{"compound": "In2GaAl3Sb6", "space_group": "P1", "system": "neutral In vacancy, 36-atom cell, from the pure elements", "method": "BEEF-vdW", "remark": "doubtful: it includes the strain energy of another functional's geometry", "formation energy [eV]": 1.76}